Compound	Symmetry	System	Functional	Remark	Result
CoSb2	I4/mcm	-	LDA	-	lowest optical phonon at the zone centre (negative if imaginary) 69.00 cm⁻¹
Bi$_2$CrAlO$_6$	R3, No. 146	same cell size and shape as Bi$_2$CrGaO$_6$	HSE06	-	lowest optical phonon at the zone centre (negative if imaginary) 67.89 cm⁻¹
BaMgCO$_3$F$_2$	P6$_3$/m, No. 176	-	r²SCAN+D4	-	lowest optical phonon at the zone centre (negative if imaginary) 74.96 cm⁻¹; mean electronic relative permittivity 2.605; long-wavelength refractive index (mean over directions) 1.614; birefringence (extraordinary less ordinary index) -0.094
Fe$_2$Ni$_2$Ga	R$\bar{3}$m, No. 166	-	SevenNet-0 (machine-learned potential)	-	lowest optical phonon at the zone centre (negative if imaginary) 136.4 cm⁻¹
AlPTeSe3	P1	-	MACE-MPA-0+D3(BJ) (machine-learned potential)	-	lowest optical phonon at the zone centre (negative if imaginary) 55.00 cm⁻¹
Cd$_3$Mn$_3$S$_2$Se$_4$	P$\bar{3}$m1, No. 164	-	PBEsol	not the ground state	lowest optical phonon at the zone centre (negative if imaginary) 39.75 cm⁻¹
Mg$_2$Zn$_2$SnWO$_8$	C2/m, No. 12	-	SevenNet-l3i5 (machine-learned potential)	-	lowest optical phonon at the zone centre (negative if imaginary) 98.84 cm⁻¹
MnSi$_4$	Im$\bar{3}$m, No. 229	same cell size and shape as MnGe$_4$	MACE-MPA-0 (machine-learned potential)	-	lowest optical phonon at the zone centre (negative if imaginary) -202.9 cm⁻¹